Simulation summary

formula & space group & functional & computed SOC-corrected band gap [eV] \\
\hline
La$_{2}$CaSr$_{3}$Te$_{6}$ & #12 & HSE06 hybrid DFT & 0.00 \\
Au$_{3}$Co$_{2}$Hf$_{3}$ & #189 & r2SCAN meta-GGA & 0.00 \\
Sn$_{4}$Pt$_{3}$MnBa$_{2}$ & #115 & r2SCAN meta-GGA & 0.00 \\
Ag$_{4}$GeTe$_{4}$ & #63 & HSE06 hybrid DFT & 0.10 \\